{"compound": "ordered Hf₀.₅Zr₀.₅SiO₄", "space_group": "#47", "method": "PET-OMat-S (machine-learned potential)", "wavenumber of the lowest-lying optical phonon at the Brillouin zone centre (negative if imaginary) [cm⁻¹]": -281.6}
{"compound": "B1 cadmium selenide", "system": "+1.2% axial strain in the [111] direction", "method": "PBE", "wavenumber of the lowest-lying optical phonon at the Brillouin zone centre (negative if imaginary) [cm⁻¹]": 79.48}
{"compound": "ordered YSc₀.₅In₀.₅N₂", "space_group": "#12", "system": "+2% (100) biaxial strain", "method": "PBE", "wavenumber of the lowest-lying optical phonon at the Brillouin zone centre (negative if imaginary) [cm⁻¹]": 95.63, "average high-frequency dielectric constant": 9.580, "directionally averaged long-wavelength refractive index": 3.095}
{"compound": "Sr₂Au₃Sb₃O₈", "space_group": "#155", "method": "SevenNet-0 (machine-learned potential)", "wavenumber of the lowest-lying optical phonon at the Brillouin zone centre (negative if imaginary) [cm⁻¹]": -206.0}
{"compound": "Fe₂PdPtNi₄", "space_group": "#25", "method": "EAM (force field)", "wavenumber of the lowest-lying optical phonon at the Brillouin zone centre (negative if imaginary) [cm⁻¹]": 104.0}
{"compound": "Sr2GaTaO6", "space_group": "Fm-3m", "system": "+3% biaxial strain in the (110) plane, other dimensions held", "method": "PBEsol", "wavenumber of the lowest-lying optical phonon at the Brillouin zone centre (negative if imaginary) [cm⁻¹]": -100.1, "average high-frequency dielectric constant": 4.597, "directionally averaged long-wavelength refractive index": 2.144}
{"compound": "ordered In₀.₅Ga₀.₅S", "space_group": "#187", "method": "PBE+D4", "wavenumber of the lowest-lying optical phonon at the Brillouin zone centre (negative if imaginary) [cm⁻¹]": 43.27}
{"compound": "AgInAsCl", "space_group": "#156", "system": "+2% (0001) biaxial strain", "method": "PBEsol", "wavenumber of the lowest-lying optical phonon at the Brillouin zone centre (negative if imaginary) [cm⁻¹]": 23.52}
{"compound": "cubic silver oxide", "system": "-0.75% axial strain in the [110] direction", "method": "PBEsol", "wavenumber of the lowest-lying optical phonon at the Brillouin zone centre (negative if imaginary) [cm⁻¹]": 43.27}
{"compound": "Sc3AlN4", "space_group": "Cmmm", "method": "PBEsol", "wavenumber of the lowest-lying optical phonon at the Brillouin zone centre (negative if imaginary) [cm⁻¹]": 177.9}
{"compound": "ReNiBi", "space_group": "#216", "method": "RPBE", "remark": "doubtful: differences from other cells or methods may come from unequal k-meshes, smearings or other settings", "wavenumber of the lowest-lying optical phonon at the Brillouin zone centre (negative if imaginary) [cm⁻¹]": 113.5}
{"compound": "perovskite-type rubidium niobate", "space_group": "#38", "method": "PBEsol", "wavenumber of the lowest-lying optical phonon at the Brillouin zone centre (negative if imaginary) [cm⁻¹]": 30.50, "average high-frequency dielectric constant": 5.383, "directionally averaged long-wavelength refractive index": 2.320}
{"compound": "ordered Hg₀.₅Zn₀.₅Al₃", "space_group": "#123", "method": "PET-OMat-S (machine-learned potential)", "wavenumber of the lowest-lying optical phonon at the Brillouin zone centre (negative if imaginary) [cm⁻¹]": -32.21}
{"compound": "Si (silicon)", "space_group": "#206", "system": "at p = 3 GPa", "method": "r2SCAN", "wavenumber of the lowest-lying optical phonon at the Brillouin zone centre (negative if imaginary) [cm⁻¹]": 173.1}
{"compound": "RuIr", "space_group": "#123", "method": "PBEsol", "wavenumber of the lowest-lying optical phonon at the Brillouin zone centre (negative if imaginary) [cm⁻¹]": 157.7}
{"compound": "CaMgZn₄As₄", "space_group": "#10", "system": "+1.5% shear deformation between [100] and [010]", "method": "PET-MAD-S 1.6+D3(BJ) (machine-learned potential)", "wavenumber of the lowest-lying optical phonon at the Brillouin zone centre (negative if imaginary) [cm⁻¹]": 64.36}